1. Hf3SnS8 in P2/m, No. 10, ultrathin sheet, 1 layer thick: r²SCAN+D3(BJ) mean electron effective mass 0.34 electron masses
2. HgGaTeI in P3m1, No. 156: mBEEF mean electron effective mass 0.14 electron masses
3. MgPbSSe in P2/m, No. 10: DFT-r2SCAN mean electron effective mass 0.31 electron masses
4. Hf2Zr2SnS10 in C2/m, No. 12, ultrathin sheet, 2 monolayers: DFT (LDA) mean electron effective mass 0.41 electron masses
5. Sr2Ca3Bi2O2 in P-4m2, No. 115: MS0 mean electron effective mass 0.18 electron masses
6. KSrCaBiO5 in Imm2, No. 44: r²SCAN+D4 mean electron effective mass 0.59 electron masses
7. ZnInPS in R3m: DFT (LDA) mean electron effective mass 0.08 electron masses
8. In2Al2S3Se, ultrathin sheet: DFT (LDA) mean electron effective mass 0.41 electron masses
9. Mg4HgPbSe4Te2 in Cm, No. 8: GLLB-SC (remark: doubtful) mean electron effective mass 0.30 electron masses
10. CsTl2NbTe2Se2 in Fmm2, No. 42: DFT-r2SCAN (remark: doubtful) mean electron effective mass 0.60 electron masses
11. Cs2CdGeTe4 in I-42m: HISS+SOC mean electron effective mass 0.43 electron masses
12. Cs2TlH3F6 in C2/m, No. 12: DFT-HSE06 (remark: doubtful) mean electron effective mass 1.94 electron masses
13. CsAg2Br2Cl in Ama2, No. 40: DFT-r2SCAN mean electron effective mass 0.40 electron masses
14. RbSrSb in P4/nmm: DFT-r2SCAN mean electron effective mass 0.25 electron masses
15. BiSBr in P21/m, No. 11, ultrathin sheet, 1 layer thick: TASK mean electron effective mass 0.36 electron masses
16. GeAsSe in C2/m, No. 12: optB86b-vdW mean electron effective mass 0.13 electron masses